optB86b-vdW predicts that Pt2Al3 (No. 164) has a density of electronic states g(E) within roughly 0.4 eV on either side of the Fermi level of 0.190 states/eV per atom.

DFT (PBEsol) predicts that a (101) film of Pd4Si (t ≈ 9 Å, outermost Pd atoms replaced with Au) has a work function Φ of 4.97 eV.

DFT (LDA) gives TaNbInC (No. 187) a density of electronic states g(E) within roughly 0.4 eV on either side of the Fermi level of 0.429 states/eV per atom.

HISS predicts that In5P2As2Sb (No. 8) has a calculated minimum direct band gap of 0.753 eV.

MACE-MPA-0 (machine-learned potential) gives PtGe2 (platinum digermanide) (No. 225) a formation energy from the elements of -0.33 eV atom⁻¹.

hybrid DFT (HSE06) gives the (001) surface of MgPd7Sb2As2 (C2/m) (15.0 Å film) a calculated energy gap of 0.00 eV.

hybrid DFT (HSE06) predicts that Y5ZrSb6 (No. 12) has a calculated energy gap of 0.00 eV.

r²SCAN+D3(BJ)-ATM gives the (100) surface plane of YInV2O8 (No. 119) (3.5 Å slab) an E_surf of 0.82 J/m2.